## (100) MgZn2SSe2 surface (I-4m2), film 6.0 angstroms in thickness
r2SCAN+SOC results
remark: doubtful: it includes the strain energy of another functional's geometry
surface formation energy: 0.5 J/m^2

## Ag2TcBr6 (R-3), 2D slab, layer number N = 1
r2SCAN+rVV10 results
D(E) averaged from about 0.2 eV below to about 0.2 eV above E_F: 1.255 states/eV per atom

## (010) In2Ga3N3As2 surface (Cm), film 7.2 angstroms in thickness
HSE06 results
calculated band gap: 1.5 eV

## ordered Hf0.25Ti0.75Si (Pmc21)
r2SCAN results
atomic volume: 15 Å³/atom

## YGaAl6N8 (P-42m), Ga_Al^× (site 1 of 3), 32-site supercell
HSE06 results
calculated largest E_g near the Fermi energy: 3.982 eV
calculated energy separation between the highest filled and lowest empty states: 3.982 eV

## Fe2Al (I41/amd)
MEAM (force field) results
lowest optical-branch frequency at the BZ center (negative for an imaginary mode): 73.17 cm-1

## polonium (Po) (R-3m)
PBEsol results
D(E) averaged from about 0.2 eV below to about 0.2 eV above E_F: 0.572 states/eV per atom
average v_F: 15.84 10⁵ m/s

## ordered Mg0.375Cd0.125Hg0.5Se (C2)
PET-OMat-S (machine-learned potential) results
remark: doubtful: it relaxed to a cell whose proportions differ from the given one's by over 8%
bulk modulus B_0: 13 GPa

## Y2RuNi3Si4 (P-4m2), Mn substituting for Ni (4-fold site), 1 in 12
r2SCAN+rVV10 results
D(E) averaged from about 0.4 eV below to about 0.4 eV above E_F: 0.384 states/eV per atom
spin polarization near E_F: -4.72 %
total spin magnetic moment of the cell: 2.577 Bohr magnetons
maximum local spin moment: 3.004 Bohr magnetons

## ordered W0.75Mo0.25Ge0.25Si1.75 (Imm2), W_Si^× (site 1 of 5), 36-site supercell
PBEsol results
D(E) averaged from about 0.4 eV below to about 0.4 eV above E_F: 0.296 states/eV per atom

## BaScZn2 (P4/mmm)
PBEsol results
remark: without LO-TO splitting
top zone-centre optical mode: 191 cm-1

## Au2Ag7Ga2 (C2/m), (010) surface, 12.0 Å film
HSE06 results
D(E) averaged from about 0.2 eV below to about 0.2 eV above E_F: 0.293 states/eV per atom

## Ba2LaAg6, film, in (10-10) orientation,, film thickness ca. 7 Å, Miller–Bravais indices {11-20} in the hexagonal parent, Hg substitution at the outermost Ag positions
r2SCAN results
E_vac − E_F: 3.1 eV

## Ru3CuNiAl5 (Pm)
PET-OMat-S (machine-learned potential) results
bulk modulus B_0: 169 GPa

## carlfriesite (CaTe3O8), P_O (site 2 of 4), 1 of 16 replaced
LDA results
remark: doubtful: it includes the strain energy of another functional's geometry
energy of substitution: 4.6 eV

## SrLaTeSe (R3m), neutral Se-on-Te antisite, 28-atom cell
r2SCAN results
mean outward relaxation of the nearest neighbours around the defect: -0.127 Å
maximum change in position of a host atom: 0.164 Å

## Cd4ZrTiO8 (P2221)
PBEsol results
threshold energy for strong absorption (10 per micrometer): 2.916 eV
spectral reflectance at 589 nm: 19.16 %
589 nm refractive index: 2.557
extinction coefficient k at 589 nm: 0.015
193 nm refractive index: 1.985
extinction coefficient k at 193 nm: 1.064

## Ga2AlBAs4 (Cm), Cu_i^×, vs. pure elements, 48 atoms/cell
PBEsol+D3(BJ) results
remark: doubtful: it includes the strain energy of another functional's geometry
ΔE_f: 1.6 eV

## VTa2NbC4 (R-3m), W substituting for Nb, 1 in 4
PBEsol results
D(E) averaged from about 0.4 eV below to about 0.4 eV above E_F: 0.379 states/eV per atom

## Pd4NiAl5 (P4/mmm), (110) surface, 6.3 Å film
BEEF-vdW results
remark: doubtful: it includes the strain energy of another functional's geometry
surface formation energy: 1.3 J/m^2

## ordered Cd0.2Zn0.8Se0.4Te0.6 (R3m)
Stillinger-Weber (force field) results
remark: without LO-TO splitting
top zone-centre optical mode: 312 cm-1

## (110) Pd2Al surface (I4/mmm), film 14.5 angstroms in thickness
r2SCAN results
average nearest-neighbour interatomic distance: 2.530 Å
film thickness t from the outermost nuclear positions: 12.56 Å
minimum interatomic distance: 2.469 Å

## MgW4Ir5 (P4/mmm)
r2SCAN results
atomic volume: 15 Å³/atom

## SrMg2Zn2 (I4/mmm), (100) surface, 6.6 Å film
HSEsol results
D(E) averaged from about 0.2 eV below to about 0.2 eV above E_F: 0.533 states/eV per atom